First-principles data

clean InP (111)A substrate with the (2×2) surface structure, reaction Zn(C2H5)2(g) → ZnC2H5* + C2H5* (dissociative adsorption; ZnC2H5 goes to the P atom and C2H5 to the In atom) at two bonded surface atoms (bare In and bare P), in-plane supercell area 1.80 nm² by r2SCAN+rVV10 → R(Zn-P) in the transition-state geometry, new bond 2.52 Å, R(C-In) in the transition-state geometry, new bond 2.93 Å, d(Zn–C) at the TS (bond cleaved) 2.05 Å, lower-bound estimate of the transition structure's imaginary frequency 31 cm⁻¹